Compound  Case  Theory  Remark  Result
isolated Xe⁰–Tl⁰ atom pair  lowest electronic state found, relative to the separate atoms  scalar-relativistic r2SCAN  not checked against measurements  V(r = 0.9 Å) 599.7 eV; V(r = 1 Å) 382.6 eV; V(r = 1.1 Å) 247.5 eV
Ru(0001) with 4.0 F per nm² on its terrace  etch step *RuO + *F → RuOF(g) (the Ru is an adatom, and takes F from the terrace), 1.01 nm² cell  transition-state theory on r2SCAN+rVV10  not checked against measurements; a higher saddle may lie on the way; a structure isn't fully relaxed; the products lie above the transition state  log10(k [s⁻¹]) of the activated step at 25 °C 3.2; log10(k [s⁻¹]) of the activated step at 250 °C 7.5; log10(k [s⁻¹]) of the activated step at 600 °C 9.7